{"formula": "H-passivated diamond(111) surface, with every outermost C atom capped by one H", "case": "ordered monolayer of the alkyne C10H18 (C-H* + R-C≡CH → C-CH=CHR*, R = octyl), molecules packed at 3.65 per nm², 1 to a cell", "xc": "rev-vdW-DF2", "remark": "this kind of calculation missed its lab check; such tilts were far too large", "tail tilt angle θ from the surface normal [degrees]": 49}